DFT results

r2SCAN gives Ba2ThO4 [Pbam] (species: H2O) a −ΔE_rxn for H₂O uptake of 1.59 eV per molecule and a relative mass taken up as H₂O in the first step of 6.3 %.